Computed values

[DFT-r2SCAN] twin boundary on the (31-44) plane of hcp Ru: shortest Ru-Ru distance = 2.22 Å
[DFT-r2SCAN] substitutional Ru on the Al site at the Σ7(321)[-111] symmetric tilt grain boundary in CsCl-type RuAl, 3.0 solute atoms per nm²: shortest Ru-Ru distance = 2.36 Å, shortest Ru-Al distance = 2.76 Å, Bader charge of the Ru solute = -0.21 e, expansion normal to the boundary, relative to the clean one = 0.09 Å